At the HSE06 + SOC level, n-type carriers in barium tin oxide BaSn2O3 (space group C2/c, #15) shows a maximum S²σ/τ at 300 K of 15 ×10¹⁰ W/(m K² s), a maximum S²σ/τ at 600 K of 28 ×10¹⁰ W/(m K² s) and a maximum S²σ/τ at 900 K of 39 ×10¹⁰ W/(m K² s).
According to HSE06 + SOC, holes in PbZrO3 (space group R-3c) has a maximum S²σ/τ at 300 K of 12 ×10¹⁰ W/(m K² s), a maximum S²σ/τ at 600 K of 31 ×10¹⁰ W/(m K² s) and a maximum S²σ/τ at 900 K of 50 ×10¹⁰ W/(m K² s).
At the r2SCAN + SOC level, electrons in ScMo2O7F (space group P2/c) shows a maximum S²σ/τ at 300 K of 9.0 ×10¹⁰ W/(m K² s), a maximum S²σ/τ at 600 K of 16 ×10¹⁰ W/(m K² s) and a maximum S²σ/τ at 900 K of 22 ×10¹⁰ W/(m K² s).
At the HSE06 + SOC level, electrons in AgCuAl2S4 (space group I-42m) shows a highest power factor normalised by the relaxation time at 900 K with a Seebeck coefficient of magnitude no less than 100 microvolts per K of 10 ×10¹⁰ W/(m K² s).